{"compound": "diamond(111), with one H on each top C atom, after adsorbing 18.3 O per nm²", "system": "lateral cell area of 0.88 nm²", "method": "r2SCAN+rVV10", "remark": "from a provisional projection", "mean O-C ICOHP for added O bonded to 1 C and 1 H [eV]": -12.00, "mean ICOBI bond order per O–C bond for added O bonded to 1 C and 1 H": 0.96, "mean O-H ICOHP for added O bonded to 1 C and 1 H [eV]": -8.98, "mean oxygen–hydrogen bond order ICOBI for newly added oxygen bonded to 1 carbon and 1 hydrogen": 0.67}